DFT results

When Cl substituting for Ni at the Σ5 (210)[001] symmetric tilt grain boundary in CsCl-type NiAl (1.36 solute atoms per nm²) is calculated with PBEsol + Landauer transport (remark: the same calculation in r2SCAN missed its lab check on pure metals' clean boundaries; may not be converged), the change in specific resistance relative to the clean grain boundary is 0.103 fΩ m², the specific resistance (resistance × area) is 0.886 fΩ m², the ⟨R⟩, average electron reflection probability is 47.5 % and the area-normalised Landauer conductance, G/A is 0.5365 ×10¹⁵ S/m².

We ran r2SCAN + Landauer transport on F at the Σ11 (113)[1-10] symmetric tilt grain boundary in fcc Ir (substituting for Ir, 8.16 solute atoms per nm²) (remark: this method missed its lab check on pure metals' clean boundaries; the solute changed the boundary's structure; may not be converged) and found that its change in specific resistance relative to the clean grain boundary is 0.592 fΩ m², its specific resistance (resistance × area) is 0.878 fΩ m², its ⟨R⟩, average electron reflection probability is 64.1 % and its area-normalised Landauer conductance, G/A is 0.7305 ×10¹⁵ S/m².

When Al at the Σ7 (21-30)[0001] symmetric tilt grain boundary in hcp Ru (substituting for Ru, 3.28 solute atoms per nm²) is calculated with LAK + Landauer transport (remark: the same calculation in r2SCAN missed its lab check on pure metals' clean boundaries; may not be converged), the change in specific resistance relative to the clean grain boundary is 0.211 fΩ m², the specific resistance (resistance × area) is 0.789 fΩ m², the ⟨R⟩, average electron reflection probability is 53.6 % and the area-normalised Landauer conductance, G/A is 0.6793 ×10¹⁵ S/m².

We ran r2SCAN + Landauer transport on C_i at the asymmetric Σ27 GB of fcc Cu, (1 -4 1)/(-11 -4 5), θ = 35.4° (number 47 of 65 candidate sites, most stable first, ranked by a machine-learned force field, solute areal density 1.23 nm⁻²) (remark: this method missed its lab check on pure metals' clean boundaries) and found that its change in specific resistance relative to the clean grain boundary is 0.109 fΩ m², its specific resistance (resistance × area) is 0.276 fΩ m², its ⟨R⟩, average electron reflection probability is 23.8 % and its area-normalised Landauer conductance, G/A is 0.8617 ×10¹⁵ S/m².

We ran PBEsol + Landauer transport on Ti at the Σ5 (310)[001] symmetric tilt grain boundary in bcc Mo (substituting for Mo, 6.37 solute atoms per nm²) (remark: the same calculation in r2SCAN missed its lab check on pure metals' clean boundaries; the solute hardly binds there; the solute's site lies off the boundary plane; may not be converged) and found that its change in specific resistance relative to the clean grain boundary is 0.246 fΩ m², its specific resistance (resistance × area) is 0.883 fΩ m², its ⟨R⟩, average electron reflection probability is 52.8 % and its area-normalised Landauer conductance, G/A is 0.5973 ×10¹⁵ S/m².

We ran r2SCAN + Landauer transport on Mn substituting for Al at the Σ5 (310)[001] symmetric tilt grain boundary in CsCl-type RuAl (3.55 solute atoms per nm²) (remark: this method missed its lab check on pure metals' clean boundaries; what a magnetic solute adds depends strongly on the functional; may not be converged) and found that its change in specific resistance relative to the clean grain boundary is 0.1 fΩ m², its specific resistance (resistance × area) is 2.49 fΩ m², its ⟨R⟩, average electron reflection probability is 76.5 % and its area-normalised Landauer conductance, G/A is 0.3071 ×10¹⁵ S/m².

We ran PBEsol + Landauer transport on substitutional Co on Al sites at the θ-CuAl2 (101)[010] symmetric tilt boundary (1.08 solute atoms/nm²) (remark: the same calculation in r2SCAN missed its lab check on pure metals' clean boundaries; a lower structure of the clean boundary exists; what a magnetic solute adds depends strongly on the functional; the functionals differ on the solute's moment; may not be converged; its magnetic state is unsure) and found that its change in specific resistance relative to the clean grain boundary is 0.047 fΩ m², its specific resistance (resistance × area) is 0.685 fΩ m², its ⟨R⟩, average electron reflection probability is 40.9 % and its area-normalised Landauer conductance, G/A is 0.5975 ×10¹⁵ S/m².

We ran r2SCAN + Landauer transport on Cl at the Σ3 (112)[1-10] symmetric tilt grain boundary in fcc Rh (substituting for Rh, 1.41 solute atoms per nm²) (remark: this method missed its lab check on pure metals' clean boundaries; may not be converged) and found that its change in specific resistance relative to the clean grain boundary is 0.055 fΩ m², its specific resistance (resistance × area) is 0.423 fΩ m², its ⟨R⟩, average electron reflection probability is 49.5 % and its area-normalised Landauer conductance, G/A is 1.170 ×10¹⁵ S/m².

When Si substituting for Mo at the asymmetric 60° grain boundary (-9 3 4)/(-5 -1 20) in C11b MoSi2 (minimum-energy configuration among those tested, 1.66 antisite atoms/nm²) is calculated with r2SCAN + Landauer transport (remark: this method missed its lab check on pure metals' clean boundaries; includes any change in the boundary's own structure; sensitive to the cell, as the crystal has few channels), the change in specific resistance relative to the clean grain boundary is 56.0 fΩ m².

When interstitial C at the Σ9 (221)[1-10] symmetric tilt grain boundary in fluorite CoSi2 (2.36 solute atoms/nm²) is calculated with LAK + Landauer transport (remark: the same calculation in r2SCAN missed its lab check on pure metals' clean boundaries; may not be converged), the change in specific resistance relative to the clean grain boundary is -0.4 fΩ m², the specific resistance (resistance × area) is 1.66 fΩ m², the ⟨R⟩, average electron reflection probability is 57.2 % and the area-normalised Landauer conductance, G/A is 0.3450 ×10¹⁵ S/m².